[hybrid DFT (HSE06)] an O vacancy with 2 N in place of 2 O beside it near the interface of amorphous HfO2 on amorphous In2O3, 0.6 Å into the amorphous In2O3 from interface 1 (remark: one site in one model; this method missed its lab check): isotropic 14N hyperfine parameter at the most spin-polarized atom in charge state +5 = 42.2 MHz
[DFT (r2SCAN)] orthorhombic Si2N2O (Cmc2_1, No. 36), sinoite, axes with c < b < a, shearing (001) in [010], with the rest of the stress tensor relaxed: Si-N bond length (most elongated bond of this type) under a shear strain of 17.5% = 1.780 Å, Si-N bond length (most elongated bond of this type) under a shear strain of 21% = 1.792 Å, Si-N bond length (most elongated bond of this type) under a shear strain of 22.8% = 1.798 Å, Si-N bond length (most elongated bond of this type) under a shear strain of 23.2% = 1.799 Å, Si-N bond length (most elongated bond of this type) under a shear strain of 23.6% = 1.800 Å, Si-N bond length (most elongated bond of this type) under a shear strain of 24.1% = 1.802 Å
[optB88-vdW//rev-vdW-DF2] reaction Ru(acac)2(CO)2* → Ru(acac)2(CO)* + CO* on Ru(10-15) precovered with 5.9 NH per nm², 1.69 nm² cell, acac: acetylacetonate (remark: the same calculation in rev-vdW-DF2 missed its lab check on clean surfaces' barriers; the layer rearranges into a higher form than its reference, and a lower one may exist; the search may have missed a lower arrangement of the layer; the barrier may be far too high, as the top wasn't joined to the reactant; no saddle, as the path falls straight to the products): proposed-path barrier height above the adsorbed initial state = 0.32 eV, E_a,app along the proposed path (gas-phase reactant as reference) = -2.06 eV
[r2SCAN+rVV10] (101) surface of α-cristobalite SiO2 with 4.9 Q³ silanols/nm², band of the bend of OH bonded to Si (mixed with the Si-O stretch of OH bonded to Si; one mode per cell) at the reacting site before the step O-Hf(C5H5)(NMe2)(OH)* + H2O → O-Hf(C5H5)(OH)2* + HNMe2 (earlier: HfCp(NMe2)3 binds at O-H and loses NMe2 as HNMe2, then H2O replaces the grafted group's NMe2 with OH, releasing HNMe2), 1.6 nm² per periodic cell: fraction of the band's vibrational character from the assigned motion = 52 %
[DFT (r2SCAN)] amorphous In-Ga oxide (In:Ga = 1:1), O atom (bonded to 1 In and 2 Ga; 3.18 Å from the defect) at an O vacancy holding two H (charge +2; as one H on metal and a hydroxyl; the missing O was bonded to 3 Ga; nearest metals Ga at 1.9 Å, Ga at 2.0 Å, Ga at 2.4 Å, In at 3.3 Å and Ga at 3.3 Å) (remark: such values missed their lab check; a learned potential made the glass): oxygen-17 quadrupolar coupling C_Q = 5.54 MHz, η_Q = 0.74
[r2SCAN+rVV10] (0001) surface of β-Si3N4 terminated by Cl (6.0 nm⁻²) and NH (6.0 nm⁻²), etch step (*N)2(*NH)SiCl + HCl(g) + H2O(g) → (*N)2SiCl2···*NH2 + H2O(g) (HCl adding across the Si-N back bond (to *NH), with H2O as the proton's relay), A_cell = 1.50 nm² (remark: not checked against measurements): E_coads (both molecules before reaction, negative when bound) = -0.61 eV, overall reaction energy (isolated reactants to isolated products) = 1.76 eV
[DFT (r2SCAN)] a-InGaO (In:Ga = 1:2), Ga atom (bonded to 4 O; 3.70 Å from the defect) at an O vacancy with one H 4.3 Å away (charge +1; as H on metal; the missing O was bonded to 1 In and 2 Ga; the metals nearest to the vacant site are Ga at 1.9 Å, In at 2.0 Å, Ga at 2.3 Å, In at 2.9 Å and Ga at 3.5 Å) (remark: not checked against measurements; a learned potential made the glass; without the cell's charged background, about 0.2 eV higher per unit of positive charge; with the core hole its sign may differ): initial-state gallium 1s core-electron binding energy minus its mean value in the film without defects = 0.50 eV, initial-state Ga 1s core-level binding energy shift relative to the same atom in the defect-free structure = 0.32 eV
[transition-state theory with Eckart tunneling on CCSD(T)//ωB97X-D3(BJ)] gas-phase ligand-exchange reaction Al(CH3)2Cl + SiH2I2 → Al(CH3)ClI + SiH2ICH3 (remark: not checked against measurements; its basis overbinds saddles with such heavy atoms, so the barrier is probably too low): log10(k_∞/cm³ molecule⁻¹ s⁻¹) at 100 °C = -28.7, log10(k_∞/cm³ molecule⁻¹ s⁻¹) at 200 °C = -25.9, log10(k_∞/cm³ molecule⁻¹ s⁻¹) at 300 °C = -24.1, log10(k_∞/cm³ molecule⁻¹ s⁻¹) at 400 °C = -22.8
[HSE06 ΔSCF] pseudomorphic Al0.25Ga0.75N layer on a GaN(0001) substrate, Ga atom (bonded to 4 N at 1.89 to 2.33 Å and 1 H at 1.94 Å; bonded to the added H; 4.3 Å into the Al0.25Ga0.75N from the interface at the N face (000-1) of GaN) at interstitial H (charge +1; 2.3 Å into the Al0.25Ga0.75N from the interface at the N face (000-1) of GaN) in a stack (remark: atoms' shifts narrowly missed their lab check; one small model of the interface; the alloy is an ordered stand-in): defect-induced shift in the Ga 2p binding energy of the same atom = 1.13 eV
[DD-RSH-CAM] LiNbO3-type LiTaO3, substitutional vanadium impurity at the lithium site (remark: this charge state isn't settled): d_NN(V–O) at q = +4 = 1.73 Å, distance of the V atom from the lattice site, charge +4 = 0.16 Å, d_NN(V–O) at q = +3 = 1.78 Å, distance of the V atom from the lattice site, charge +3 = 0.22 Å, d_NN(V–O) at q = +2 = 2.00 Å, distance of the V atom from the lattice site, charge +2 = 0.17 Å
[a mean-field microkinetic model on RPBE//rev-vdW-DF2 (worse than guessing on published processes)] thermal ALD of TiSi2 on Si/Ti-terminated C54-TiSi2(131) (axes a < b < c) from Ti(CH3)2Cp2, then Si2H6, doses: 10 Pa for 2 s then 100 Pa for 10 s, with 5 s purges (remark: this model missed its lab check; the model has no sink for the precursor's carbon, so any that stays limits growth; saturation is unsure, as dense layers rebuild the surface; no growth of TiSi2, with solid C favoured; that may be false, as this functional puts deposition too far uphill): net number of Si atoms deposited per unit area per cycle at 300 °C = 0.00 atoms/nm², net number of Ti atoms deposited per unit area per cycle at 300 °C = 0.00 atoms/nm²
[r2SCAN+rVV10] amorphous InGaZnO4 surface with 6.9 OH groups per nm², band of the bend of OH bonded to Ga and In (the highest in wavenumber of 4 such; one mode per cell) at the reacting site after the step O-H* + O-WF5* → (O)2WF4* + HF (earlier: WF6 binds at O-H and loses F as HF), 1.2 nm² per periodic cell (remark: not checked against measurements; one small patch, and a learned potential made the glass; the product may have lower forms): IR intensity per cell from the dynamic dipole normal to the surface = 5.7 km/mol
[transition-state theory on r2SCAN+rVV10] amorphous GeSe2, reaction Se-Se + CH3OH → Se-OCH3 + H-Se of one molecule with one Se-Se bond, at one 2.34 Å bond picked as typical, with the attacked Se bonded to 1 Se and 1 Ge, and the leaving Se to 1 Se and 1 Ge at an angle of 98° to the bond (remark: not checked against measurements; a learned potential made the glass; other bonds change too; may be several orders of magnitude too high; no tunnelling or back reaction): log10(k/s⁻¹) at 25 °C, with the molecule already next to the bond = -24.8
[RPBE//rev-vdW-DF2] the reaction SiH3Cl* → SiH3* + Cl* on Si-terminated PtSi(011) (axes b < a < c) precovered with 3.8 CH2CHCH2 per nm², 1.58 nm² cell (remark: the barrier may be too high, as the path starts above the reactants' lowest state; the reactant is unbound in this method, so this means little): activation energy from the adsorbed reactant = 1.48 eV
[hybrid DFT (HSE06)] SiO2/Si(001) interface (model 2), Si dangling bond (backed by three Si, a centre of the Pb family) with added H near the interface, distance from interface 1 into the Si: 1.1 Å (remark: one site in one model; shallow levels aren't counted; a lower structure may be missing): Fermi-level-independent charge state within the band gap of Si = 0.00 e
[PBEsol with a finer k-mesh on r2SCAN+rVV10 geometries] shorted metal-ferroelectric-metal structure of Pca2_1 ZrO2(111) with Ru(0001) as top and bottom electrodes, 6 cation planes thick, hcp Ru strained to fit the film, abrupt single-domain model, polarization counted from cubic fluorite, with 1/2 O removed and 1/2 F added for each outermost cation at its top interface, polarized away from the top interface (remark: not checked against measurements; includes any change in the interface's reconstruction): energy change from the stoichiometric interface (relative to O2 and F2 at 0 K, uncorrected) = 0.03 eV per O replaced
[collision-limit rate theory on PW6B95-D3(BJ)//ωB97X-D3(BJ)] gas-phase ligand-exchange reaction CuI + SiH(CH3)3 → CuH + SiI(CH3)3 (remark: not checked against measurements; no saddle was found, and the real rate may be far lower): upper bound on log10(k_∞/cm³ molecule⁻¹ s⁻¹) at 100 °C = -19.3, upper bound on log10(k_∞/cm³ molecule⁻¹ s⁻¹) at 200 °C = -17.3, upper bound on log10(k_∞/cm³ molecule⁻¹ s⁻¹) at 300 °C = -15.9, upper bound on log10(k_∞/cm³ molecule⁻¹ s⁻¹) at 400 °C = -15.0
[ωB97M-V/SMD//B3LYP-D4 with 12 explicit outer waters] dissociation of aqueous [FeCl2(H2O)4] into [FeCl2(OH)(H2O)2]⁻, H⁺ and H2O (remark: this method missed its lab check; the method's mean absolute error on like measurements is 1.6 log units): pK_a at 25 °C = 10.7, ΔG°_rxn(25 °C) = 61.0 kJ/mol
[r2SCAN+rVV10//rev-vdW-DF2] Al(acac)I adsorbed on Al/Cu-terminated θ-CuAl2(101), acac: acetylacetonate (remark: the same calculation in rev-vdW-DF2 missed its lab check): formation energy w.r.t. Al(s) + CH4(g) + H2O(g) + HI(g) + H2(g) = 1.54 eV
[PBEsol on r2SCAN geometries] Nb2N (P-31m), K on Nb's site (remark: not checked against measurements): defect formation energy of dissolved K, chemical potentials fixed by bulk K and bulk Nb = 5.34 eV
[r2SCAN+rVV10] N,Cl-codoped polar orthorhombic ZrO2 (Pca2_1) with N on 1.56% and Cl on 1.56% of the anion sites, tetragonal-phase-mediated homogeneous ferroelectric switching, Zr32O62NCl supercell, zero external stress (remark: not checked against measurements): transition-state energy for polarization switching, relative to the initial polar state = 48.4 meV per formula unit, energy of the switched state relative to the initial state, with the dopant sites unchanged = 3.6 meV per formula unit, ferroelectric polarization P_s along c, half of the total reversal 2P_s = 52.4 μC/cm²
[r2SCAN+rVV10 + SOC] free-standing 2H-WSe2 monolayer with Zn at the Se site (remark: such values missed their lab check): ε(-/2-) − E_v = 2.01 eV, E_c − ε(-/2-) = -0.60 eV, vacuum-aligned ε(-1/-2) = -3.08 eV
[DFT-PBEsol] Fe at the coincidence interface of Cu(111) with Ta-terminated WC-type TaN(0001), one solute atom per 0.66 nm², matched at 4:3 surface cells, rotated by 30°, TaN strained by -0.6% and -0.6% (remark: not checked against measurements; an idealized interface, with no sites tried inside the TaN): segregation energy at the most stable site, relative to a substitutional site in bulk Cu (negative = favorable segregation) = -0.50 eV
[optB88-vdW//rev-vdW-DF2] NbCl5* on NbSi2(10-12) (Si-terminated) with 5.2 I per nm² pre-adsorbed, slab cell with a surface area of 1.53 nm² (remark: the same calculation in rev-vdW-DF2 missed its lab check on clean surfaces; it may split as it lands; the clean surface was searched harder than the layer; it binds differently on the clean surface): ΔE_ads relative to the clean surface (positive = weaker adsorption) = 1.48 eV
[hybrid DFT (HSE06)] corundum (Al2O3), pair made of a copper interstitial defect and a substitutional calcium impurity at the aluminum site (Cu_i–Ca_Al), charge +2, spin 1, about C1 symmetry, nucleus: O with 1 Cu at 1.92 Å and 4 Al at 1.93 to 2.13 Å, 1.92 Å from the atom with the most spin: N_p↑ − N_p↓ in the atom's PAW sphere = 0.135 electrons
[ωB97M-V//r2SCAN+rVV10] EtNH2 adsorbed on bare monoclinic ZrO2(-111), undissociated, 0.75 molecules/nm²: E_ads (negative for stable adsorption) = -1.61 eV
[r2SCAN ΔSCF] In-Ga-Zn oxide (amorphous, 2:1:2 metal atomic ratio), O atom (neighbours Ga at 1.95 Å (which has 4 O), Ga at 1.99 Å (4 O), Zn at 2.11 Å (5 O), In at 2.33 Å (5 O); 1.64 Å from the defect) at an O vacancy (charge +2; the missing O was bonded to 2 In, 1 Ga and 1 Zn; nearest metals Ga at 1.6 Å, Zn at 1.9 Å, In at 2.5 Å, In at 2.7 Å and In at 3.3 Å) (remark: not checked against measurements; a learned potential made the glass; includes a lasting rearrangement of the glass; without the cell's charged background, about 0.2 eV higher per unit of positive charge): O 1s chemical shift in binding energy, referenced to the average of all O sites in the defect-free film = 0.74 eV
[DFT (r2SCAN)] In-Ga-Zn oxide (amorphous, 1:3:6 metal atomic ratio), 84 O atoms, defect-free quenched configuration #6 (remark: not checked against measurements; a learned potential made the glass): standard deviation of the initial-state O 1s core-level shift across atoms = 0.38 eV, minimum minus mean O 1s binding energy in the initial-state approximation = -0.65 eV, maximum initial-state O 1s binding-energy shift relative to the mean over these atoms = 1.05 eV
[DFT (r2SCAN)] AlN, layered hexagonal, buckling suppressed by constraint, cation-site dopants Zn (16.7%) and Ti (16.7%), epitaxially strained to the (0001) plane of the wurtzite phase at +3% biaxial strain, single Al32Zn8Ti8N48 SQS (remark: not checked against measurements): cell parameter a = 3.263 Å, c lattice parameter = 4.368 Å
[ωB97X-D3(BJ)] transition state for the gas-phase ligand-exchange reaction MoO2Br2 + TiCl4 → MoO2BrCl + TiBrCl3, step 2 of 2 on the singlet surface: Mo–Br distance (bond broken in the reaction) = 3.03 Å, Mo–Br Mayer BO (bond cleaved in the reaction) = 0.29, Ti–Cl distance (bond broken in the reaction) = 2.92 Å, Ti–Cl Mayer BO (bond cleaved in the reaction) = 0.22, Mo–Cl separation for the bond created by the reaction = 2.32 Å, molybdenum-chlorine bond order from Mayer analysis for the bond that the reaction forms = 0.83
[r2SCAN on HSE06 geometries] 4H-SiC (P6_3mc, No. 186), pair made of a substitutional magnesium impurity at the silicon site and a substitutional magnesium impurity at the silicon site (MgSi–MgSi), 4H polytype, charge 0, spin 2, on the hexagonal site of Si and the quasi-cubic site of Si, about C1 symmetry, nucleus: C with 3 Si at 1.84 to 1.86 Å and 1 Mg at 2.15 Å, 3.47 Å from the atom with the most spin, mean of 3 alike (remark: a state with opposed spins is lower; the ground state is unsure; in a test radical the isotropic part was over 25% off the all-electron value): isotropic ¹³C hyperfine coupling constant = 17.1 MHz, dipolar ¹³C hyperfine coupling constant T (A∥ = a_iso + 2T) = 11.0 MHz
[HISS] amorphous Al2O3/bixbyite In2O3(001) heterostructure containing a near-interface N_O center with extra H, 2.5 Å from interface 1, on the bixbyite In2O3 side (remark: one site in one model; includes a wider rearrangement of the stack; the passivant doesn't stay bonded at the defect; not checked against measurements): dissociation energy for release of a free H atom, defect charge q = +3 in both initial and final states = 2.30 eV